Simulation summary

Compound & Space group & Functional & Result \\
\hline
SrSb2Se4 & No. 166 & a learned potential, harmonic, on a structure that the potential relaxed and DFT didn't & minimum optical mode frequency at Γ from a machine-learning force field (MLFF, imaginary modes negative) 33 cm-1; ω_max(Γ) (MLIP, no LO-TO splitting) 206 cm-1; MLIP-predicted frequency of the softest cell-doubling mode (negative for an unstable mode) 20 cm-1; imaginary soft-mode frequency from an ML potential (most negative value, 0 if none) 0 cm-1; MLIP maximum phonon frequency 220 cm-1; mean phonon frequency ⟨ω⟩ (MLIP) 112 cm-1 \\
In2ZrF6 & P-3m1 & a learned potential, harmonic, on a structure that the potential relaxed and DFT didn't & minimum optical mode frequency at Γ from a machine-learning force field (MLFF, imaginary modes negative) -10 cm-1; ω_max(Γ) (MLIP, no LO-TO splitting) 616 cm-1; MLIP-predicted frequency of the softest cell-doubling mode (negative for an unstable mode) -17 cm-1; MLIP maximum phonon frequency 623 cm-1 \\